Calculated properties

## Sc2OsSn (P21/m)
r2SCAN+rVV10 results
mass per unit volume: 8.58 g/cm³
cohesive energy of the solid: 5.63 eV per atom
D(EF): 0.689 per eV per atom

## Hf2NbC2 (C2/m, monoclinic)
DFT (r2SCAN) results
mass per unit volume: 10.99 g/cm³
E_hull (compound itself excluded from the hull): 95 meV per atom
cohesive energy of the solid: 7.66 eV per atom
D(EF): 0.43 per eV per atom